DFT results

PBE gives hexagonal molybdenum monoarsenide (MoAs) (P63/mmc) a volume of 16.4 Å3/atom.
PBEsol gives monoclinic GeSiCSn (Cm) (at 10 GPa) a density of states within about 0.2 eV of the Fermi energy of 0.319 states/eV per atom.
r2SCAN predicts that monoclinic Ge2O3 (P21/c) has an average distance from the Ge site to the atoms in its nearest-neighbour shell of 1.957 angstrom.
MACE-MPA-0 (machine-learned potential) gives orthorhombic Ga2AlPtEu (Imm2) a bulk elastic modulus of 68 GPa.
PBE predicts that monoclinic AlGa5N6 (Cm) (-2.4% uniaxial deformation along [010]) has a longest N–neighbour distance in the first coordination sphere of 1.986 angstrom and an average strain perpendicular to the loading direction of 0.549 %.
PBE predicts that W4N3 (I4/mmm) (at 4 GPa) has a density of states within about 0.2 eV of the Fermi energy of 0.687 states/eV per atom.
LDA predicts that trigonal elemental selenium (Se) (P3121) (+4.5% shear, axes [11-20] and [1-100]) has a strain energy of 2.779 meV per atom and a shear stress σs of 0.862 GPa.
MACE-MPA-0 (machine-learned potential) predicts that orthorhombic WNb (Cmmm) has a volume of 17.0 Å3/atom.